HgSi2O4 (R-3m) | HSE06 hybrid DFT | volume 19 Å³ per atom